Simulation summary

| compound | space group | case | theory | remark | nearest-neighbor Mn-S distance (charge state +2) [Å] | nearest-neighbor Mn-S distance (charge state +1) [Å] | nearest-neighbor Mn-S distance (charge state -1) [Å] |
|---|---|---|---|---|---|---|---|
| Zn4SeS3 | P-43m | interstitial Mn, an ordered alloy | DFT-HSE06 | this charge state isn't settled | 2.36 | 2.30 | 2.38 |